Simulation summary

A surface Zn atom (bonded to 3 O, and to N of the adsorbate; 1.0 Å below the adsorbate-free surface's top heavy atom) beside intact adsorbed HfCp(NMe2)3 on ZnO(0001) (wurtzite, hydroxylated, 5.6 bridging OH/nm²) (coverage 0.92 per nm²) was studied in r²SCAN ΔSCF on r²SCAN+rVV10 geometries (remark: its lab check passed, but had no case like this; the slab has an unscreened polarization field; partly dissociated, with a bond stretched by over 18%; the slab's own field lowers the top's lines by roughly 0.2 eV against the substrate's; a bond of the surface opens; less sure, as electrons probably drifted into a level that the hole pulls down), where its Zn 2p3/2 BE shift from the substrate signal equals 0.06 eV.